{"formula": "Ir/Ir(110), single adatom", "xc": "transition-state theory on RPBE with PBEsol's prefactor", "remark": "the same calculation in r2SCAN+rVV10 missed its lab check on barriers; the prefactor is assumed, and may be tenfold off", "rate per path of exchange with a surface atom (25 °C) [s⁻¹]": 0.00026, "rate per path of exchange with a surface atom (100 °C) [s⁻¹]": 0.36, "rate per path of exchange with a surface atom (250 °C) [s⁻¹]": 1300, "rate per path of exchange with a surface atom (400 °C) [s⁻¹]": 130000}
{"formula": "a single Cu adatom on two layers of pseudomorphic Ag on Mo(110)", "xc": "transition-state theory on r2SCAN+rVV10", "remark": "not checked against measurements; a lower route may have been missed; the added element's arrangement is assumed; the prefactor is assumed, and may be tenfold off", "rate per path of exchange with a surface atom (25 °C) [s⁻¹]": 0.83, "rate per path of exchange with a surface atom (100 °C) [s⁻¹]": 280, "rate per path of exchange with a surface atom (250 °C) [s⁻¹]": 210000, "rate per path of exchange with a surface atom (400 °C) [s⁻¹]": 8.3e+06}
{"formula": "Ru monomer on Ta(110) with a quarter of the first-layer atoms replaced by Pt", "xc": "transition-state theory on PBEsol with r2SCAN+rVV10's prefactor", "remark": "not checked against measurements; the added element's arrangement is assumed; the prefactor is assumed, and may be tenfold off", "rate per path of exchange with a surface atom (25 °C) [s⁻¹]": 0.0016, "rate per path of exchange with a surface atom (100 °C) [s⁻¹]": 1.8, "rate per path of exchange with a surface atom (250 °C) [s⁻¹]": 5400, "rate per path of exchange with a surface atom (400 °C) [s⁻¹]": 450000}
{"formula": "one W adatom on W(110) with substitutional Si at x = 0.25 in the first atomic layer", "xc": "transition-state theory on r2SCAN+rVV10", "remark": "not checked against measurements; the added element's arrangement is assumed; the prefactor is assumed, and may be tenfold off", "rate per path of exchange with a surface atom (25 °C) [s⁻¹]": 950, "rate per path of exchange with a surface atom (100 °C) [s⁻¹]": 79000, "rate per path of exchange with a surface atom (250 °C) [s⁻¹]": 1.2e+07, "rate per path of exchange with a surface atom (400 °C) [s⁻¹]": 2e+08}